Calculated properties

Be6PN3 (Ia-3, #206)
functional: DFT (r2SCAN)
volume: 8.7 Å³/atom

BaMo4O8 (P-1)
functional: DFT (r2SCAN)
energy of formation: -2.25 eV/atom

Zr2N (I41/amd, #141), spin-orbit: if heavy
functional: phonons alone in r2SCAN, at 300 K
phonon-limited resistivity at 300 K in r2SCAN, with any correction for spin-orbit coupling: 46.21 μΩ cm
mean free path of electrons at 300 K in r2SCAN, with any correction for spin-orbit coupling: 4.9 nm

Se2S (P21/c, #14), temperature: 900, bands: hse06, carriers: electrons, doping: 19
functional: perturbation theory (r2SCAN)
electronic permittivity, as AMSET was given it: 6.0